First-principles data

Calculations on an O atom (neighbours Ga at 1.93 Å (which has 4 O), Zn at 2.01 Å (4 O), Zn at 2.08 Å (4 O), In at 2.18 Å (5 O); 2.56 Å from the defect) at an O vacancy holding two H (charge 0; as two H on metals; the missing O was bonded to 3 In and 1 Ga; nearest metals Ga at 1.9 Å, In at 2.3 Å, In at 2.4 Å, In at 2.8 Å and In at 3.6 Å) in InGaZnO4 in a low-density amorphous state at 5.53 g/cm³ with HSE06 on r2SCAN geometries (remark: such values missed their lab check; a learned potential made the glass; includes a lasting rearrangement of the glass; the sign means little, as η is near 1) yield a C_Q(¹⁷O) of -2.36 MHz and a η (EFG) of 0.95.